Simulation summary

## abstraction reaction TaI5 + CH3 → TaI4 + CH3I in the gas phase
transition-state theory with Eckart tunneling on r2SCAN-D4//ωB97X-D3(BJ) results
remark: not checked against measurements; strong spin-orbit coupling is left out
log₁₀ of the second-order rate constant (cm³ molecule⁻¹ s⁻¹) in the infinite-pressure limit at 100 °C: -12.6
log₁₀ of the second-order rate constant (cm³ molecule⁻¹ s⁻¹) in the infinite-pressure limit at 200 °C: -12.5
log₁₀ of the second-order rate constant (cm³ molecule⁻¹ s⁻¹) in the infinite-pressure limit at 300 °C: -12.5
log₁₀ of the second-order rate constant (cm³ molecule⁻¹ s⁻¹) in the infinite-pressure limit at 400 °C: -12.4

## gas-phase reaction NH3 + cyclo[OSiH2OSiH2OSiH2] → NH2SiH2OSiH2OSiH2OH, second reactant: a molecular model of a siloxane ring of three Si; surface modeled: silica
transition-state theory with Eckart tunneling on r2SCAN-D4//ωB97X-D3(BJ) results
remark: not checked against measurements
log₁₀ of the second-order rate constant (cm³ molecule⁻¹ s⁻¹) in the infinite-pressure limit at 100 °C: -28.2
log₁₀ of the second-order rate constant (cm³ molecule⁻¹ s⁻¹) in the infinite-pressure limit at 200 °C: -24.9
log₁₀ of the second-order rate constant (cm³ molecule⁻¹ s⁻¹) in the infinite-pressure limit at 300 °C: -22.8
log₁₀ of the second-order rate constant (cm³ molecule⁻¹ s⁻¹) in the infinite-pressure limit at 400 °C: -21.2

## gas-phase silylation reaction Ta(CH3)3Cl2 + SiH4 → Ta(SiH3)(CH3)2Cl2 + CH4
transition-state theory with Eckart tunneling on CCSD(T)//ωB97X-D3(BJ) results
remark: not checked against measurements; its basis overbinds saddles with such heavy atoms, so the barrier is probably too low
log₁₀ of the second-order rate constant (cm³ molecule⁻¹ s⁻¹) in the infinite-pressure limit at 100 °C: -30.5
log₁₀ of the second-order rate constant (cm³ molecule⁻¹ s⁻¹) in the infinite-pressure limit at 200 °C: -27.0
log₁₀ of the second-order rate constant (cm³ molecule⁻¹ s⁻¹) in the infinite-pressure limit at 300 °C: -24.6
log₁₀ of the second-order rate constant (cm³ molecule⁻¹ s⁻¹) in the infinite-pressure limit at 400 °C: -22.8

## vapor-phase abstraction reaction of SiBr4 with hydrogen atoms producing SiBr3 and HBr
transition-state theory with Eckart tunneling on PBE0-D3(BJ)//ωB97X-D3(BJ) results
log₁₀ of the second-order rate constant (cm³ molecule⁻¹ s⁻¹) in the infinite-pressure limit at 100 °C: -14.1
log₁₀ of the second-order rate constant (cm³ molecule⁻¹ s⁻¹) in the infinite-pressure limit at 200 °C: -13.2
log₁₀ of the second-order rate constant (cm³ molecule⁻¹ s⁻¹) in the infinite-pressure limit at 300 °C: -12.6
log₁₀ of the second-order rate constant (cm³ molecule⁻¹ s⁻¹) in the infinite-pressure limit at 400 °C: -12.1

## gas-phase ligand-exchange reaction WCl5 + SiH2Cl2 → WHCl4 + SiHCl3
transition-state theory with Eckart tunneling on r2SCAN-D4//ωB97X-D3(BJ) results
remark: not checked against measurements; strong spin-orbit coupling is left out
log₁₀ of the second-order rate constant (cm³ molecule⁻¹ s⁻¹) in the infinite-pressure limit at 100 °C: -23.2
log₁₀ of the second-order rate constant (cm³ molecule⁻¹ s⁻¹) in the infinite-pressure limit at 200 °C: -21.5
log₁₀ of the second-order rate constant (cm³ molecule⁻¹ s⁻¹) in the infinite-pressure limit at 300 °C: -20.3
log₁₀ of the second-order rate constant (cm³ molecule⁻¹ s⁻¹) in the infinite-pressure limit at 400 °C: -19.5

## vapor-phase abstraction reaction of CrO2Cl2 with hydrogen atoms producing CrO2Cl and HCl
transition-state theory with Eckart tunneling on PBE0-D3(BJ)//ωB97X-D3(BJ) results
remark: not checked against measurements
log₁₀ of the second-order rate constant (cm³ molecule⁻¹ s⁻¹) in the infinite-pressure limit at 100 °C: -11.0
log₁₀ of the second-order rate constant (cm³ molecule⁻¹ s⁻¹) in the infinite-pressure limit at 200 °C: -10.8
log₁₀ of the second-order rate constant (cm³ molecule⁻¹ s⁻¹) in the infinite-pressure limit at 300 °C: -10.7
log₁₀ of the second-order rate constant (cm³ molecule⁻¹ s⁻¹) in the infinite-pressure limit at 400 °C: -10.6

## reaction of SiCl4 with CH3CH(CH3)OH to form SiCl3OCH(CH3)2 and HCl in the gas phase
transition-state theory with Eckart tunneling on PBE0-D3(BJ)//ωB97X-D3(BJ) results
remark: the same calculation in ωB97M-V missed its lab check on rates; part of the path wasn't followed, so the barrier may be higher
log₁₀ of the second-order rate constant (cm³ molecule⁻¹ s⁻¹) in the infinite-pressure limit at 100 °C: -22.6
log₁₀ of the second-order rate constant (cm³ molecule⁻¹ s⁻¹) in the infinite-pressure limit at 200 °C: -21.0
log₁₀ of the second-order rate constant (cm³ molecule⁻¹ s⁻¹) in the infinite-pressure limit at 300 °C: -20.0
log₁₀ of the second-order rate constant (cm³ molecule⁻¹ s⁻¹) in the infinite-pressure limit at 400 °C: -19.2

## gas-phase oxygen atom transfer reaction RhCl(CO) + N2O → RhOCl(CO) + N2
transition-state theory with Eckart tunneling on PW6B95-D3(BJ)//ωB97X-D3(BJ) results
remark: the same calculation in ωB97M-V missed its lab check on rates
log₁₀ of the second-order rate constant (cm³ molecule⁻¹ s⁻¹) in the infinite-pressure limit at 100 °C: -25.1
log₁₀ of the second-order rate constant (cm³ molecule⁻¹ s⁻¹) in the infinite-pressure limit at 200 °C: -22.4
log₁₀ of the second-order rate constant (cm³ molecule⁻¹ s⁻¹) in the infinite-pressure limit at 300 °C: -20.6
log₁₀ of the second-order rate constant (cm³ molecule⁻¹ s⁻¹) in the infinite-pressure limit at 400 °C: -19.4

## gas-phase oxidative addition Ru(C2H5)Cp(CO) + CH4 → RuH(C2H5)(CH3)Cp(CO)
transition-state theory with Eckart tunneling on r2SCAN-D4//ωB97X-D3(BJ) results
remark: the same calculation in ωB97M-V missed its lab check on rates; a lower saddle may exist; may be far slower at low pressure
log₁₀ of the second-order rate constant (cm³ molecule⁻¹ s⁻¹) in the infinite-pressure limit at 100 °C: -22.1
log₁₀ of the second-order rate constant (cm³ molecule⁻¹ s⁻¹) in the infinite-pressure limit at 200 °C: -20.2
log₁₀ of the second-order rate constant (cm³ molecule⁻¹ s⁻¹) in the infinite-pressure limit at 300 °C: -18.9
log₁₀ of the second-order rate constant (cm³ molecule⁻¹ s⁻¹) in the infinite-pressure limit at 400 °C: -18.0

## the gas-phase ligand exchange SiH3N(CH3)2 + Al(CH3)3 → SiH3CH3 + Al(N(CH3)2)(CH3)2
transition-state theory with Eckart tunneling on PW6B95-D3(BJ)//ωB97X-D3(BJ) results
remark: not checked against measurements; overstated, as the saddle lies below the reactants
log₁₀ of the second-order rate constant (cm³ molecule⁻¹ s⁻¹) in the infinite-pressure limit at 100 °C: -17.6
log₁₀ of the second-order rate constant (cm³ molecule⁻¹ s⁻¹) in the infinite-pressure limit at 200 °C: -17.3
log₁₀ of the second-order rate constant (cm³ molecule⁻¹ s⁻¹) in the infinite-pressure limit at 300 °C: -17.1
log₁₀ of the second-order rate constant (cm³ molecule⁻¹ s⁻¹) in the infinite-pressure limit at 400 °C: -16.8

## the gas-phase ligand exchange MoO2Br2 + SiH2Cl2 → MoH(O)2Br + SiHBrCl2
transition-state theory with Eckart tunneling on ωB97M-V//ωB97X-D3(BJ) results
remark: not checked against measurements
log₁₀ of the second-order rate constant (cm³ molecule⁻¹ s⁻¹) in the infinite-pressure limit at 100 °C: -30.6
log₁₀ of the second-order rate constant (cm³ molecule⁻¹ s⁻¹) in the infinite-pressure limit at 200 °C: -27.3
log₁₀ of the second-order rate constant (cm³ molecule⁻¹ s⁻¹) in the infinite-pressure limit at 300 °C: -25.2
log₁₀ of the second-order rate constant (cm³ molecule⁻¹ s⁻¹) in the infinite-pressure limit at 400 °C: -23.7

## oxidative addition IrCl(CO)2(g) + SiH2Cl2(g) → Ir(SiH2Cl)Cl2(CO)2(g)
transition-state theory with Eckart tunneling on r2SCAN-D4//ωB97X-D3(BJ) results
remark: the same calculation in ωB97M-V missed its lab check on rates; overstated, as the saddle lies below the reactants; may be far slower at low pressure
log₁₀ of the second-order rate constant (cm³ molecule⁻¹ s⁻¹) in the infinite-pressure limit at 100 °C: -11.2
log₁₀ of the second-order rate constant (cm³ molecule⁻¹ s⁻¹) in the infinite-pressure limit at 200 °C: -12.2
log₁₀ of the second-order rate constant (cm³ molecule⁻¹ s⁻¹) in the infinite-pressure limit at 300 °C: -12.8
log₁₀ of the second-order rate constant (cm³ molecule⁻¹ s⁻¹) in the infinite-pressure limit at 400 °C: -13.2

## oxidative addition Co(CH2CHCH2)(CO)2(g) + HCl(g) → CoH(CH2CHCH2)Cl(CO)2(g)
transition-state theory with Eckart tunneling on ωB97M-V//ωB97X-D3(BJ) results
remark: this method missed its lab check on rates; may be far slower at low pressure
log₁₀ of the second-order rate constant (cm³ molecule⁻¹ s⁻¹) in the infinite-pressure limit at 100 °C: -18.5
log₁₀ of the second-order rate constant (cm³ molecule⁻¹ s⁻¹) in the infinite-pressure limit at 200 °C: -17.4
log₁₀ of the second-order rate constant (cm³ molecule⁻¹ s⁻¹) in the infinite-pressure limit at 300 °C: -16.7
log₁₀ of the second-order rate constant (cm³ molecule⁻¹ s⁻¹) in the infinite-pressure limit at 400 °C: -16.1

## gas-phase abstraction Rh(acac)(cod) + OH → Rh(CH3C(O)CHC(CH2)O)(cod) + H2O, acac: acetylacetonate, cod: 1,5-cyclooctadiene
transition-state theory with Eckart tunneling on PW6B95-D3(BJ)//ωB97X-D3(BJ) results
remark: not checked against measurements; part of the path wasn't followed, so the barrier may be higher; overstated, as the saddle lies below the reactants
log₁₀ of the second-order rate constant (cm³ molecule⁻¹ s⁻¹) in the infinite-pressure limit at 100 °C: -13.3
log₁₀ of the second-order rate constant (cm³ molecule⁻¹ s⁻¹) in the infinite-pressure limit at 200 °C: -13.4
log₁₀ of the second-order rate constant (cm³ molecule⁻¹ s⁻¹) in the infinite-pressure limit at 300 °C: -13.5
log₁₀ of the second-order rate constant (cm³ molecule⁻¹ s⁻¹) in the infinite-pressure limit at 400 °C: -13.5

## the gas-phase ligand exchange SiH2Cl2 + Zn(C2H5)2 → SiH2ClCH2CH3 + Zn(C2H5)Cl
transition-state theory with Eckart tunneling on r2SCAN-D4//ωB97X-D3(BJ) results
remark: not checked against measurements
log₁₀ of the second-order rate constant (cm³ molecule⁻¹ s⁻¹) in the infinite-pressure limit at 100 °C: -25.6
log₁₀ of the second-order rate constant (cm³ molecule⁻¹ s⁻¹) in the infinite-pressure limit at 200 °C: -23.4
log₁₀ of the second-order rate constant (cm³ molecule⁻¹ s⁻¹) in the infinite-pressure limit at 300 °C: -22.0
log₁₀ of the second-order rate constant (cm³ molecule⁻¹ s⁻¹) in the infinite-pressure limit at 400 °C: -20.9

## gas-phase silylation reaction SiH2Cl2 + Si2Cl6 → SiH2ClSiCl3 + SiCl4
transition-state theory with Eckart tunneling on PBE0-D3(BJ)//ωB97X-D3(BJ) results
remark: not checked against measurements
log₁₀ of the second-order rate constant (cm³ molecule⁻¹ s⁻¹) in the infinite-pressure limit at 100 °C: -50.3
log₁₀ of the second-order rate constant (cm³ molecule⁻¹ s⁻¹) in the infinite-pressure limit at 200 °C: -42.9
log₁₀ of the second-order rate constant (cm³ molecule⁻¹ s⁻¹) in the infinite-pressure limit at 300 °C: -38.0
log₁₀ of the second-order rate constant (cm³ molecule⁻¹ s⁻¹) in the infinite-pressure limit at 400 °C: -34.5

## reaction of BCl3 with N2H4 to form BCl2NHNH2 and HCl in the gas phase
transition-state theory with Eckart tunneling on PBE0-D3(BJ)//ωB97X-D3(BJ) results
remark: the same calculation in ωB97M-V missed its lab check on rates
log₁₀ of the second-order rate constant (cm³ molecule⁻¹ s⁻¹) in the infinite-pressure limit at 100 °C: -13.2
log₁₀ of the second-order rate constant (cm³ molecule⁻¹ s⁻¹) in the infinite-pressure limit at 200 °C: -13.3
log₁₀ of the second-order rate constant (cm³ molecule⁻¹ s⁻¹) in the infinite-pressure limit at 300 °C: -13.3
log₁₀ of the second-order rate constant (cm³ molecule⁻¹ s⁻¹) in the infinite-pressure limit at 400 °C: -13.3

## oxidative addition CuCl(g) + HCl(g) → CuHCl2(g)
transition-state theory with Eckart tunneling on CCSD(T)//ωB97X-D3(BJ) results
remark: the same calculation in ωB97M-V missed its lab check on rates; needs a change of spin, so may be far slower; may be far slower at low pressure; a path in another spin may be far faster; its basis overbinds saddles with such heavy atoms, so the barrier is probably too low
log10 of the high-pressure-limit rate constant (cm³ molecule⁻¹ s⁻¹) for the triplet pathway at 100 °C: -46.8
log10 of the high-pressure-limit rate constant (cm³ molecule⁻¹ s⁻¹) for the triplet pathway at 200 °C: -39.3
log10 of the high-pressure-limit rate constant (cm³ molecule⁻¹ s⁻¹) for the triplet pathway at 300 °C: -34.3
log10 of the high-pressure-limit rate constant (cm³ molecule⁻¹ s⁻¹) for the triplet pathway at 400 °C: -30.8

## gas-phase reaction CH3C(O)OH + Si(OH)(OSiH3)3 → H2O + Si(OSiH3)3(OC(O)(CH3)), second reactant: a molecular model of a lone silanol; surface modeled: silica
transition-state theory with Eckart tunneling on r2SCAN-D4//ωB97X-D3(BJ) results
remark: not checked against measurements
log₁₀ of the second-order rate constant (cm³ molecule⁻¹ s⁻¹) in the infinite-pressure limit at 100 °C: -21.1
log₁₀ of the second-order rate constant (cm³ molecule⁻¹ s⁻¹) in the infinite-pressure limit at 200 °C: -20.3
log₁₀ of the second-order rate constant (cm³ molecule⁻¹ s⁻¹) in the infinite-pressure limit at 300 °C: -19.8
log₁₀ of the second-order rate constant (cm³ molecule⁻¹ s⁻¹) in the infinite-pressure limit at 400 °C: -19.4

## the gas-phase oxidative addition IrCl(CO)3 + H2O → IrH(OH)Cl(CO)3
transition-state theory with Eckart tunneling on r2SCAN-D4//ωB97X-D3(BJ) results
remark: the same calculation in ωB97M-V missed its lab check on rates; may be far slower at low pressure
log₁₀ of the second-order rate constant (cm³ molecule⁻¹ s⁻¹) in the infinite-pressure limit at 100 °C: -35.3
log₁₀ of the second-order rate constant (cm³ molecule⁻¹ s⁻¹) in the infinite-pressure limit at 200 °C: -30.8
log₁₀ of the second-order rate constant (cm³ molecule⁻¹ s⁻¹) in the infinite-pressure limit at 300 °C: -27.7
log₁₀ of the second-order rate constant (cm³ molecule⁻¹ s⁻¹) in the infinite-pressure limit at 400 °C: -25.5

## reaction of BCl3 with NH3 to form BCl2NH2 and HCl in the gas phase
transition-state theory with Eckart tunneling on r2SCAN-D4//ωB97X-D3(BJ) results
remark: the same calculation in ωB97M-V missed its lab check on rates
log₁₀ of the second-order rate constant (cm³ molecule⁻¹ s⁻¹) in the infinite-pressure limit at 100 °C: -14.0
log₁₀ of the second-order rate constant (cm³ molecule⁻¹ s⁻¹) in the infinite-pressure limit at 200 °C: -13.8
log₁₀ of the second-order rate constant (cm³ molecule⁻¹ s⁻¹) in the infinite-pressure limit at 300 °C: -13.6
log₁₀ of the second-order rate constant (cm³ molecule⁻¹ s⁻¹) in the infinite-pressure limit at 400 °C: -13.5

## gas-phase reaction HN(CH3)2 + SiH(OSiH3)3 → H2 + Si(OSiH3)3(N(CH3)2), second reactant: a molecular model of a hydride; surface modeled: silica
transition-state theory with Eckart tunneling on ωB97M-V//ωB97X-D3(BJ) results
remark: not checked against measurements
log₁₀ of the second-order rate constant (cm³ molecule⁻¹ s⁻¹) in the infinite-pressure limit at 100 °C: -30.6
log₁₀ of the second-order rate constant (cm³ molecule⁻¹ s⁻¹) in the infinite-pressure limit at 200 °C: -27.5
log₁₀ of the second-order rate constant (cm³ molecule⁻¹ s⁻¹) in the infinite-pressure limit at 300 °C: -25.3
log₁₀ of the second-order rate constant (cm³ molecule⁻¹ s⁻¹) in the infinite-pressure limit at 400 °C: -23.8

## gas-phase ligand-exchange reaction PtCl2(CO)2 + SiH2Cl2 → PtHCl(CO)2 + SiHCl3
transition-state theory with Eckart tunneling on r2SCAN-D4//ωB97X-D3(BJ) results
remark: not checked against measurements
log₁₀ of the second-order rate constant (cm³ molecule⁻¹ s⁻¹) in the infinite-pressure limit at 100 °C: -29.2
log₁₀ of the second-order rate constant (cm³ molecule⁻¹ s⁻¹) in the infinite-pressure limit at 200 °C: -26.3
log₁₀ of the second-order rate constant (cm³ molecule⁻¹ s⁻¹) in the infinite-pressure limit at 300 °C: -24.3
log₁₀ of the second-order rate constant (cm³ molecule⁻¹ s⁻¹) in the infinite-pressure limit at 400 °C: -22.9

## gas-phase reaction Al(CH3)3 + Si(OOH)(OSiH3)3 → Al(OOSi(OSiH3)3)(CH3)2 + CH4, second reactant: a molecular model of a hydroperoxide; surface modeled: silica
transition-state theory with Eckart tunneling on ωB97M-V//ωB97X-D3(BJ) results
remark: not checked against measurements; another of the model's groups binds in the highest saddle, which may lie too low; overstated, as the saddle lies below the reactants
log₁₀ of the second-order rate constant (cm³ molecule⁻¹ s⁻¹) in the infinite-pressure limit at 100 °C: -11.4
log₁₀ of the second-order rate constant (cm³ molecule⁻¹ s⁻¹) in the infinite-pressure limit at 200 °C: -12.5
log₁₀ of the second-order rate constant (cm³ molecule⁻¹ s⁻¹) in the infinite-pressure limit at 300 °C: -13.2
log₁₀ of the second-order rate constant (cm³ molecule⁻¹ s⁻¹) in the infinite-pressure limit at 400 °C: -13.6

## gas-phase ligand-exchange reaction TaBr5 + SiH2Cl2 → TaHBr4 + SiHBrCl2
transition-state theory with Eckart tunneling on ωB97M-V//ωB97X-D3(BJ) results
remark: not checked against measurements
log₁₀ of the second-order rate constant (cm³ molecule⁻¹ s⁻¹) in the infinite-pressure limit at 100 °C: -24.8
log₁₀ of the second-order rate constant (cm³ molecule⁻¹ s⁻¹) in the infinite-pressure limit at 200 °C: -22.8
log₁₀ of the second-order rate constant (cm³ molecule⁻¹ s⁻¹) in the infinite-pressure limit at 300 °C: -21.4
log₁₀ of the second-order rate constant (cm³ molecule⁻¹ s⁻¹) in the infinite-pressure limit at 400 °C: -20.5

## gas-phase reaction H2O + SiH(OSiH3)3 → H2 + Si(OH)(OSiH3)3, second reactant: a molecular model of a hydride; surface modeled: silica
transition-state theory with Eckart tunneling on r2SCAN-D4//ωB97X-D3(BJ) results
remark: not checked against measurements
log₁₀ of the second-order rate constant (cm³ molecule⁻¹ s⁻¹) in the infinite-pressure limit at 100 °C: -30.6
log₁₀ of the second-order rate constant (cm³ molecule⁻¹ s⁻¹) in the infinite-pressure limit at 200 °C: -27.1
log₁₀ of the second-order rate constant (cm³ molecule⁻¹ s⁻¹) in the infinite-pressure limit at 300 °C: -24.7
log₁₀ of the second-order rate constant (cm³ molecule⁻¹ s⁻¹) in the infinite-pressure limit at 400 °C: -23.0

## gas-phase reaction CH3CH2SH + cyclo[NHSiH2NHSiH2] → CH3CH2SSiH2NHSiH2NH2, second reactant: a molecular model of a silazane ring of two Si; surface modeled: silicon nitride
transition-state theory with Eckart tunneling on r2SCAN-D4//ωB97X-D3(BJ) results
remark: not checked against measurements; a structure keeps a stray imaginary mode
log₁₀ of the second-order rate constant (cm³ molecule⁻¹ s⁻¹) in the infinite-pressure limit at 100 °C: -24.5
log₁₀ of the second-order rate constant (cm³ molecule⁻¹ s⁻¹) in the infinite-pressure limit at 200 °C: -22.7
log₁₀ of the second-order rate constant (cm³ molecule⁻¹ s⁻¹) in the infinite-pressure limit at 300 °C: -21.4
log₁₀ of the second-order rate constant (cm³ molecule⁻¹ s⁻¹) in the infinite-pressure limit at 400 °C: -20.5

## the gas-phase silylation Zn(CH3)2 + Si2H6 → Zn(SiH3)(CH3) + SiH3CH3
transition-state theory with Eckart tunneling on ωB97M-V//ωB97X-D3(BJ) results
remark: not checked against measurements
log₁₀ of the second-order rate constant (cm³ molecule⁻¹ s⁻¹) in the infinite-pressure limit at 100 °C: -35.7
log₁₀ of the second-order rate constant (cm³ molecule⁻¹ s⁻¹) in the infinite-pressure limit at 200 °C: -31.1
log₁₀ of the second-order rate constant (cm³ molecule⁻¹ s⁻¹) in the infinite-pressure limit at 300 °C: -28.1
log₁₀ of the second-order rate constant (cm³ molecule⁻¹ s⁻¹) in the infinite-pressure limit at 400 °C: -25.9

## the gas-phase ligand exchange GeCl4 + BH3 → GeHCl3 + BH2Cl
transition-state theory with Eckart tunneling on ωB97M-V//ωB97X-D3(BJ) results
remark: not checked against measurements
log₁₀ of the second-order rate constant (cm³ molecule⁻¹ s⁻¹) in the infinite-pressure limit at 100 °C: -19.8
log₁₀ of the second-order rate constant (cm³ molecule⁻¹ s⁻¹) in the infinite-pressure limit at 200 °C: -18.3
log₁₀ of the second-order rate constant (cm³ molecule⁻¹ s⁻¹) in the infinite-pressure limit at 300 °C: -17.3
log₁₀ of the second-order rate constant (cm³ molecule⁻¹ s⁻¹) in the infinite-pressure limit at 400 °C: -16.6

## oxidative addition Mo(CO)5(g) + HCl(g) → MoHCl(CO)5(g)
transition-state theory with Eckart tunneling on ωB97M-V//ωB97X-D3(BJ) results
remark: this method missed its lab check on rates; part of the path wasn't followed, so the barrier may be higher; overstated, as the saddle lies below the reactants; may be far slower at low pressure
log₁₀ of the second-order rate constant (cm³ molecule⁻¹ s⁻¹) in the infinite-pressure limit at 100 °C: -11.7
log₁₀ of the second-order rate constant (cm³ molecule⁻¹ s⁻¹) in the infinite-pressure limit at 200 °C: -11.9
log₁₀ of the second-order rate constant (cm³ molecule⁻¹ s⁻¹) in the infinite-pressure limit at 300 °C: -12.0
log₁₀ of the second-order rate constant (cm³ molecule⁻¹ s⁻¹) in the infinite-pressure limit at 400 °C: -12.0

## gas-phase silylation reaction MoO2Cl2 + Si2Cl6 → MoO2(SiCl3)Cl + SiCl4
transition-state theory with Eckart tunneling on PBE0-D3(BJ)//ωB97X-D3(BJ) results
remark: not checked against measurements
log₁₀ of the second-order rate constant (cm³ molecule⁻¹ s⁻¹) in the infinite-pressure limit at 100 °C: -46.7
log₁₀ of the second-order rate constant (cm³ molecule⁻¹ s⁻¹) in the infinite-pressure limit at 200 °C: -40.2
log₁₀ of the second-order rate constant (cm³ molecule⁻¹ s⁻¹) in the infinite-pressure limit at 300 °C: -35.9
log₁₀ of the second-order rate constant (cm³ molecule⁻¹ s⁻¹) in the infinite-pressure limit at 400 °C: -32.8

## gas-phase reaction Si(CH3)3(NHSi(CH3)3) + Si(OH)(NH2)3 → Si(CH3)3(OSi(NH2)3) + Si(CH3)3(NH2), second reactant: a molecular model of a silanol on nitride; surface modeled: silicon nitride
transition-state theory with Eckart tunneling on PW6B95-D3(BJ)//ωB97X-D3(BJ) results
remark: not checked against measurements
log₁₀ of the second-order rate constant (cm³ molecule⁻¹ s⁻¹) in the infinite-pressure limit at 100 °C: -29.5
log₁₀ of the second-order rate constant (cm³ molecule⁻¹ s⁻¹) in the infinite-pressure limit at 200 °C: -27.0
log₁₀ of the second-order rate constant (cm³ molecule⁻¹ s⁻¹) in the infinite-pressure limit at 300 °C: -25.3
log₁₀ of the second-order rate constant (cm³ molecule⁻¹ s⁻¹) in the infinite-pressure limit at 400 °C: -24.2